Calculated properties

| compound | symmetry | method | remark | formation energy [eV per atom] |
|---|---|---|---|---|
| Ga4NPSbAs | I-4 | HSE06 | - | -0.3 |
| CdHg6Se7 | R3m | SG4 | doubtful: it includes the strain energy of another functional's geometry | -0.2 |
| CaBiO2Cl | P21/m | r2SCAN+D3(BJ) | - | -2.3 |
| Nb4S7Se | Cm | rev-vdW-DF2 | doubtful: it includes the strain energy of another functional's geometry | -1.2 |
| Al2NP | P-4m2 | r2SCAN | - | -0.9 |
| TaNb6In | Pm-3 | SevenNet-0 (machine-learned potential) | - | 0.0 |
| In4GeSb2S | I-42m | PET-MAD-S 1.6+D3(BJ) (machine-learned potential) | - | -0.2 |
| Pt2CuAl | P4/mmm | PBEsol | - | -0.7 |
| PdIn2 | I4/mcm | r2SCAN | - | -0.4 |
| Mg4AuTl | I422 | LDA | doubtful: it includes the strain energy of another functional's geometry | -0.2 |
| SrPb3Te4 | Cmmm | PET-OMat-S (machine-learned potential) | - | -0.7 |
| CsAuTe | Cmcm | PBEsol | - | -0.6 |
| SrMgAu2In2 | P-3m1 | HSE06 | - | -0.5 |
| Mo8Si3Ge | P422 | PBEsol | - | -0.3 |
| Na2InSbIBr5 | P1 | MS2 | doubtful: it includes the strain energy of another functional's geometry | -1.0 |
| Na3AlAsP | C2/m | vdW-DF-C09 | - | -0.5 |